DFT results

Compound	Symmetry	Functional	Result
Rb2ZnI4	P2_1/m	r2SCAN+rVV10 shifted to the HSE06 gap	n(0) 1.86; clamped-ion dielectric permittivity ε(∞) 3.46; real part of the complex refractive index at 589 nm 1.91; optical anisotropy Δn in the long-wavelength limit 0.010; birefringence (λ = 589 nm) 0.010; constringence 24
LaAs2	P2_1/c	r2SCAN+rVV10	bulk modulus 68 GPa
Mg5PdAu2	Pbam	r2SCAN	elastic constant C44 42.8 GPa; elastic constant C55 32.7 GPa; elastic constant C66 7.8 GPa
V2Ru3Pt3	Pmmm	r2SCAN	principal component of the electric field gradient at the vanadium site 0.86 ×10²¹ V/m²; EFG asymmetry parameter η at the V site 0.76; V quadrupolar coupling constant CQ (absolute value) 1.09 MHz; highest NQR transition frequency for V 0.218 MHz
Sc7Cu2Se2	Imm2	r2SCAN	atomic volume 20 Å³ per atom
C18H18N8Pd	P-1	r2SCAN+rVV10	elastic constant C24 2.3 GPa; elastic constant C25 -1.5 GPa; elastic constant C26 -1.6 GPa; elastic constant C34 8.2 GPa; elastic constant C35 -9.3 GPa; elastic constant C36 -4.9 GPa
Hf4Rh5In	P4/mmm	r2SCAN	interband ε2 at 0.5 eV 40; interband ε2 at 0.75 eV 26; interband ε2 at 1 eV 27; interband ε2 at 1.25 eV 19; interband ε2 at 1.5 eV 17; interband ε2 at 2 eV 11
ordered InSb0.125As0.875	F-43m	r2SCAN+rVV10	EF-referenced center of mass of the occupied Sb 5p partial DOS -2.28 eV; occupation n_4s per As atom 1.5; EF-referenced center of mass of the occupied As 4s partial DOS -10.74 eV; occupation n_4p per As atom 3.7; EF-referenced center of mass of the occupied As 4p partial DOS -2.67 eV
LaNi2Ge	R-3m	r2SCAN	ρλ along the worst axis 28.8 ×10⁻¹⁶ Ω m²
Y2Pt4AuGe3	P-4m2	r2SCAN	reflectivity for light of wavelength 450 nm 42 %; reflectivity for light of wavelength 550 nm 40 %; reflectivity for light of wavelength 633 nm 51 %; reflectivity for light of wavelength 650 nm 55 %
Sc4IrZn2Al	R-3m	r2SCAN	enthalpy of formation -0.6 eV/atom
C7H5CuN4S	P2_1/c	r2SCAN+rVV10	elastic constant C11 43.1 GPa; elastic constant C12 9.4 GPa; elastic constant C13 8.6 GPa; elastic constant C22 25.7 GPa; elastic constant C23 13.7 GPa; elastic constant C33 26.8 GPa